First-principles data

With DFT (PBEsol), we obtain for La4C4SO3 (space group Cm) (remark: doubtful: the cell and its end members may not have kept one structure) an energy of mixing from LaCO and LaCS in the C2/m structure of 96.13 meV/atom.